H_i close to the Ge(110)–GeO$_{2}$ boundary, 2.4 Å into the Ge from interface 2, bonded to 2 Ge at charge +1, bonded to 1 Ge at charge -1 by TASK (remark: one site in one model; a metastable level in HSE06; the same calculation in HSE06 missed its lab check) -> +1/0 trap level above the germanium valence band edge 0.66 eV, 0/-1 trap level above the germanium valence band edge 0.01 eV